Computed values

Measurements on ZnO0.5S0.5 (alloy) find a band gap of 2.6 eV (film). Zn2OS [I-42d, no. 122] was studied in hybrid DFT (HSE06), where its theoretical band gap E_g equals 2.48 eV.
Within hybrid DFT (HSE06), TiPd5Sb [P4/mmm] is found to have a theoretical band gap E_g of 0.00 eV.
Mg2STe [R-3m, no. 166] was studied in GW (G₀W₀@r²SCAN), where its theoretical band gap E_g equals 1.51 eV.
BiIn2Au2Sb [P-4m2, no. 115] ((001) in-plane biaxial strain of +1%) was studied in hybrid DFT (HSE06), where its theoretical band gap E_g equals 0.00 eV.
RbMgTlF4 [I4mm] (+1.2% biaxial strain in the (001) plane) was studied in DFT (r2SCAN), where its theoretical band gap E_g equals 4.73 eV.
C2Br4S2 [P2_1/c, no. 14] (lattice fixed to that of C2Cl4S2) was studied in GW (G₀W₀@PBEsol), where its theoretical band gap E_g equals 3.81 eV.
AlAgCsF6 [C2, no. 5] (lattice fixed to that of RbAgAlF6) was studied in hybrid DFT (HSE06), where its theoretical band gap E_g equals 0.00 eV.
Within MGGAC, Al2RuHf [F-43m, no. 216] (lattice fixed to that of TiRuAl2) is found to have a theoretical band gap E_g of 0.65 eV.
NiAsSe [Pmn2_1, no. 31] was studied in HISS, where its theoretical band gap E_g equals 0.00 eV.
TiIn [P21/m] was studied in DFT (LDA), where its theoretical band gap E_g equals 0.00 eV.
Al2Cs2Sb2S [C2/m, no. 12] was studied in hybrid DFT (HSE06), where its theoretical band gap E_g equals 1.41 eV.
Pt2Mo [Immm, no. 71] (under uniaxial strain of -1% in the [010] direction) was studied in hybrid DFT (HSE06), where its theoretical band gap E_g equals 0.00 eV.
gallium germanium telluride (GaGeTe) [C2/m, no. 12] (under uniaxial strain of +2.25% in the [100] direction) was studied in hybrid DFT (HSE06), where its theoretical band gap E_g equals 0.64 eV.
Within HSE12, Ti3Ga5 [Pmmm] is found to have a theoretical band gap E_g of 0.00 eV.
L10 NiFe [P4/mmm] (+3% uniaxial strain along [100], other dimensions held) was studied in WC, where its theoretical band gap E_g equals 0.00 eV.
Hf5BN4 [I4/m, no. 87] (external pressure of 6 GPa) was studied in hybrid DFT (HSE06), where its theoretical band gap E_g equals 0.00 eV.
layered MoLiO2 [R-3m, no. 166] (external pressure of 4 GPa) was studied in HSE12s, where its theoretical band gap E_g equals 0.00 eV.
VTi2C3 [P4/mmm, no. 123] was studied in HISS, where its theoretical band gap E_g equals 0.00 eV.
Within SCAN, PbAuNaTe2 [P2/c, no. 13] is found to have a theoretical band gap E_g of 1.17 eV.
Within DFT (r2SCAN), BaGeAs2O8 [C2/m, no. 12] ((001) in-plane biaxial strain of +1%) is found to have a theoretical band gap E_g of 3.75 eV.
TaZr2Mo5 [I4/mmm] was studied in DFT-PBEsol, where its theoretical band gap E_g equals 0.00 eV.
Rb3InP2 [Ibam] (on the lattice of K3InP2) was studied in optB86b-vdW, where its theoretical band gap E_g equals 0.78 eV.
Ga2Sc [P2_1/m, no. 11] was studied in r²SCAN+D3(BJ), where its theoretical band gap E_g equals 0.00 eV.
Within r²SCAN+SOC, VTiZr2N4 [P3m1, no. 156] (lattice fixed to that of Zr2TiNbN4) is found to have a theoretical band gap E_g of 0.00 eV.
Within DFT-PBEsol, Ge5C3 [I-42m, no. 121] (lattice fixed to that of Si5C3) (remark: doubtful: the gap is so narrow that the bands may be crossed or inverted) is found to have a theoretical band gap E_g of 0.14 eV.
Within AM05, MoVSi [Ima2, no. 46] (lattice fixed to that of TiMoSi) is found to have a theoretical band gap E_g of 0.00 eV.
Experimentally, SnAu5 (R32) at ambient pressure has a band gap of 0 eV (a metal, no gap). Within hybrid DFT (HSE06), ζ′-SnAu5 (external pressure of 5 GPa) is found to have a theoretical band gap E_g of 0.00 eV.
Within r²SCAN+rVV10, RbFeF6 [R-3m] is found to have a theoretical band gap E_g of 2.14 eV.
Within hybrid DFT (HSE06), hexagonal-diamond Ge [P63/mmc] (-1% uniaxial strain along [1-100]) is found to have a theoretical band gap E_g of 0.33 eV.
Within HLE17, CaAl2P2 [R-3m] (on the lattice of CaAl2As2) is found to have a theoretical band gap E_g of 1.04 eV.
LaCsSTe [R3m, no. 160] was studied in r²SCANh, where its theoretical band gap E_g equals 2.45 eV.
Within MN15, In3AgAs2S2 [P-4m2, no. 115] (external pressure of 4.5 GPa) is found to have a theoretical band gap E_g of 2.23 eV.